crystal & space group & system & theory & calculated minimum direct band gap [eV] \\
\hline
AlGa$_4$P$_3$As$_2$ & R3m & biaxially strained by +1.5% in the (10-10) plane & DFT-HSE06 & 1.949 \\